DFT results

When the (110) surface of CePdIn4 (space group Cmcm) (4.4 Å film) is calculated with PBEsol+D3(BJ), the calculated band gap is 0.0 eV.